Simulation summary

| compound | symmetry | case | functional | result |
|---|---|---|---|---|
| CuAu-ordered GaAlAs2 | - | (001) plane strained biaxially by +2% | LDA | E_strained − E_unstrained 6.295 meV atom⁻¹; mean in-plane stress (negative in compression) 2.211 GPa |
| La1 O2 S1 Ti1 | P4/mmm, #123 | at a pressure of 8 GPa | PET-OMat-S (machine-learned potential) | volume 14.6 Å³/atom |